HSE run on (1 1 0) L10 VRh surface, slab thickness = 9.5 Å (remark: doubtful: it includes the strain energy of another functional's geometry) finished: surface formation energy = 2.65 J m⁻²
r²SCAN run on (1 1 0) tetragonal Y2PtIn surface (P4/mmm), slab thickness = 5.0 Å finished: surface formation energy = 0.97 J m⁻²
GGA-PBEsol run on IrF4 (Fdd2), (010) surface, 14.3 Å film finished: surface formation energy = 0.61 J m⁻²
r²SCAN run on (1 0 1) tetragonal CaMg5Y4 surface (P4/mmm), slab thickness = 11.1 Å finished: surface formation energy = 1.02 J m⁻²
r2SCAN+rVV10 run on C40 NbSi2 (P6222), (0001) surface, 6.6 Å film (remark: doubtful: it includes the strain energy of another functional's geometry) finished: surface formation energy = 2.61 J m⁻²
MACE-MPA-0 (machine-learned potential) run on (1 1 0) monoclinic Sc2Zr2O7 surface (C2/m), slab thickness = 15.8 Å (remark: doubtful: the cells may differ in a second way, such as a distortion that only some of them made, so their differences needn't come from the stated change) finished: surface formation energy = 0.57 J m⁻²
WC run on (0001) rhombohedral ruthenium metal surface (R-3m), slab thickness = 10.7 Å (remark: doubtful: it includes the strain energy of another functional's geometry) finished: surface formation energy = 2.82 J m⁻²
PET-MAD-S 1.6 (machine-learned potential) run on (0 0 1) monoclinic RuAsTe surface (P2_1/c), slab thickness = 5.9 Å finished: surface formation energy = 0.97 J m⁻²
HSE run on TiWP2 (P-3m1), (11-20) surface, 11.2 Å film (remark: doubtful: it includes the strain energy of another functional's geometry) finished: surface formation energy = 2.03 J m⁻²
HSE run on Au4AgSn (C2/m), (010) surface, 13.2 Å film (remark: doubtful: it includes the strain energy of another functional's geometry) finished: surface formation energy = 0.94 J m⁻²
PET-OMat-S+D3(BJ) (machine-learned potential) run on (0 0 1) orthorhombic caesium tribromide surface (Pnma), slab thickness = 14.3 Å finished: surface formation energy = 0.16 J m⁻²
r2SCAN+SOC run on (1 0 0) monoclinic Au3Ag8 surface (C2/m), slab thickness = 13.1 Å (remark: doubtful: it includes the strain energy of another functional's geometry) finished: surface formation energy = 1.12 J m⁻²